We ran PET-OMat-S (machine-learned potential) on substitutional Re on the Ta site (site 2 of 2) in 6R-Se2Ta (substituted fraction x = 1/8) (remark: doubtful: it includes the strain energy of another functional's geometry) and found that its substitution energy is 1.10 eV. When substitutional P on the As site (next to 1 Al and 3 Ga) in Al5As3GaSb3 in P3m1, No. 156 (substituted fraction x = 1/12) is calculated with SevenNet-l3i5 (machine-learned potential), the substitution energy is -0.02 eV. When Se substituting for S (next to 4 Cd) in CdZnS2 in Pmm2 (1 in 12) is calculated with r2SCAN meta-GGA, the substitution energy is 0.22 eV. When substitutional Sn on the Si site (5-fold site) in Al4Ba2GeSi3 in C222, No. 21 (substituted fraction x = 1/9) is calculated with DFT (PBEsol), the substitution energy is -0.10 eV. We ran PET-MAD-S 1.6 (machine-learned potential) on Ga substituting for Sn (site 4 of 6) in Sn6Ge5Si in P3m1 (1 in 24) and found that its substitution energy is -0.22 eV. We ran MACE-MPA-0 (machine-learned potential) on Ti substituting for Hf in Hf2CoAl8 in P4/mmm (1 in 8) and found that its substitution energy is 0.03 eV. When substitutional N on the O site in Cs3O4Pt in I4/mmm, No. 139 (substituted fraction x = 1/16) is calculated with DFT (PBEsol), the substitution energy is 3.27 eV. When substitutional W on the Bi site in Bi2Pd3S2 in I213, No. 199 (substituted fraction x = 1/8) is calculated with DFT (PBEsol), the substitution energy is 3.55 eV.